Calculated properties

La₃Mn₂S₆Br (space group No. 4) by r²SCAN => ΔHf -1.95 eV atom⁻¹
LiSiB (space group No. 186) by r²SCAN => ΔHf -0.11 eV atom⁻¹